DFT results

In2Ga3P5 [I-4m2, no. 119], (100) surface plane, slab thickness = 7.9 Å by vdW-DF3-opt2 -> IP 5.3 eV
huanzalaite (MgWO4), (001) surface plane, slab thickness = 7.4 Å by PBE0@PBE -> IP 8.5 eV
PbSe2 [I4/mcm], (100) surface, 12.8 Å film by r2SCAN+rVV10 -> IP 4.9 eV
CaAl2Te4, film with its surfaces parallel to the (100) planes, ca. 12 Å thick, in the ordered crystal's own setting by r2SCAN -> IP 5.9 eV
TlHF2 [I4/mcm, no. 140], (100) surface plane, slab thickness = 5.9 Å by LDA -> IP 7.5 eV
Ge4S2SeTe [R3m, no. 160], (11-20) surface plane, slab thickness = 9.8 Å by HSE06 -> IP 5.2 eV
La2FePdO6 [R-3], (11-20) surface, 11.3 Å film by HISS (remark: not the ground state) -> IP 5.7 eV
ZrPbO4 [I41/a, no. 88], (110) surface plane, slab thickness = 5.5 Å by r2SCAN+rVV10 -> IP 6.1 eV
YSeF [P4/nmm, no. 129], (101) surface plane, slab thickness = 10.1 Å by r2SCAN+D3(BJ)-ATM -> IP 4.6 eV
imiterite Ag2HgS2, (010) surface plane, slab thickness = 3.9 Å by HSE06 -> IP 5.8 eV
Pb2CdS3 [Imm2], (100) surface, 8.4 Å film by r2SCAN -> IP 5.0 eV
Sr2HfPbO6 [P21/c, no. 14], (010) surface plane, slab thickness = 5.9 Å by HSE06 -> IP 6.0 eV
Ag2SnTe3 [Cmc21, no. 36], (110) surface plane, slab thickness = 6.7 Å by HSE06 -> IP 5.6 eV
RbICl [P-1], (100) surface, 9.1 Å film by HSE06 -> IP 6.1 eV
Zn2GaNO2 [Cmc21, no. 36], (100) surface plane, slab thickness = 4.8 Å by LDA -> IP 5.8 eV
Li2CaBr4 [C2/m, no. 12], (110) surface plane, slab thickness = 12.1 Å by TASK -> IP 7.5 eV
SrV2O6 [C2/m, no. 12], (010) surface plane, slab thickness = 7.3 Å by HSE06 -> IP 7.3 eV
SrTeO4 [P2/c], (010) surface, 18.1 Å film by PBEsol -> IP 5.7 eV
CaHgBr2 [R-3m, no. 166], (11-20) surface plane, slab thickness = 10.4 Å by rev-vdW-DF2 (remark: doubtful: the result may owe much to the strain of another method's geometry) -> IP 5.1 eV
NiVO4 [C2/c, no. 15], (110) surface plane, slab thickness = 9.0 Å by BLYP -> IP 7.3 eV
Li2SeI6 [R-3], sheet, 1 layer by PBEsol+D3(BJ) -> IP 6.2 eV
In2S2Se, two-dimensional crystal by r2SCAN -> IP 6.9 eV
RbLiBr2 [Immm, no. 71], (001) surface plane, slab thickness = 7.7 Å by r2SCAN+rVV10 -> IP 6.4 eV
beta-UCdO4, (010) surface plane, slab thickness = 3.5 Å by HSE06 -> IP 7.6 eV